DFT results

According to r2SCAN, a 2D slab of Bi2SeTe2 has a CBM effective mass of 0.12 m_e.
At the GFN1-xTB (tight binding) level, ordered Sn0.5Si4.5C (P3, no. 143) (biaxially strained by +1% in the (0001) plane) (remark: doubtful) shows a CBM effective mass of 0.53 m_e.
At the r2SCAN level, a 2D slab of MoCrO6 (ε_biax = -0.5% in plane) shows a CBM effective mass of 1.01 m_e.
According to PBEsol, BiNa6SbO8 (P2, no. 3) (biaxially strained by -4.5% in the (100) plane) has a CBM effective mass of 0.43 m_e.
According to RPBE, emplectite (BiCuS2) (biaxially strained by +3.6% in the (001) plane) has a CBM effective mass of 0.37 m_e.
At the GLLB-SC level, Sn3GeSi2N8 (Pm, no. 6) shows a CBM effective mass of 0.27 m_e.
At the TASK level, SnGeSiN4 (I212121, no. 24) shows a CBM effective mass of 0.28 m_e.
At the LDA level, cubic perovskite lead titanate (remark: doubtful) shows a CBM effective mass of 0.64 m_e.